Simulation summary

Task: estimate the vdW-DF3-opt1 result for Mg2Al2S3Te2 (#164) (remark: doubtful: it includes the strain energy of another functional's geometry).
Answer: formation energy -1.10 eV per atom